compound	space group	system	experiment	method	result
SnGe<sub>2</sub>CSi<sub>8</sub>	C2	-	-	r2SCAN	mixing energy relative to SnGeSi<sub>4</sub> and GeCSi<sub>4</sub> in the C2221 structure 94.75 meV per atom
Co<sub>3</sub>Al<sub>4</sub>(001) slab	C2/m	t<sub>film</sub> = 13.5 Å	-	PBEsol	DOS within ~0.2 eV of E<sub>F</sub> 0.980 states/eV per atom
yttrium nitride	-	(001) slab, thickness ≈ 15 Å	-	PBE0@PBE	theoretical energy gap 1.85 eV
HfZrCN	R3m	phosphorus dopant on a carbon site, 1-in-7 replacement	-	r2SCAN	unit cell dimension a 3.296 Å; unit cell dimension c 16.14 Å; mean dopant-site bond length (CN = 6) 2.464 Å; relative change in volume per atom 3.080 %
B2 KCl	Pm-3m	(110) surface, 16.3 Å film	KCl (Fm-3m): surface energy = 0.11 J/m² (298 K)	PET-OMat-S (machine-learned potential)	γ<sub>surf</sub> 0.18 J/m^2
TiNbW2Al12	I4/mmm, tetragonal	Nb_W⁰ center, supercell size: 32 atoms	-	PBE	DOS within ~0.4 eV of E<sub>F</sub> 0.268 states/eV per atom
MnPd<sub>2</sub>Li	Fm-3m	-	-	PBEsol	unit cell dimension a 6.012 Å; D<sub>calc</sub> 8.399 g/cc; mean nearest-neighbour distance 2.603 Å; minimum interatomic distance 2.603 Å
nickel monosilicide	-	(001) slab, thickness ≈ 14 Å	-	LDA	theoretical energy gap 0.00 eV
MgPbO2	P4/nmm	(100) surface, 9.6 Å film	-	vdW-DF-cx	conduction band minimum below the vacuum level 3.65 eV
ordered Ge<sub>0.5</sub>Si<sub>0.5</sub>O<sub>2</sub>(010) slab	Cmmm	t<sub>film</sub> = 6.2 Å	-	rigid-ion Morse (force field)	γ<sub>surf</sub> 1.68 J/m^2
ordered Cd<sub>0.5</sub>Zn<sub>0.5</sub>Te	P-4m2	-	-	PBEsol	electron effective mass m* 0.07 m₀
BiSbBr<sub>6</sub>	R3	two-dimensional (2D) nanosheet, layer number N = 1	-	PBE+D3(BJ)	ionization potential (IP) 6.76 eV